Simulation summary

formula; symmetry; functional; width of hyperbolic range [eV]; mean interband ε2 from 800 to 2500 nm
In₃AuPd₂Sc₃; P-62m; r2SCAN; 0.14; 26